Calculated properties

tetragonal Co2Fe4IrNi (space group P4/mmm) by r²SCAN -> net spin moment 2.21 μ_B/atom
orthorhombic Br2CdGeSe (space group Cmcm) by r2SCAN+rVV10 -> net spin moment 0.00 μ_B/atom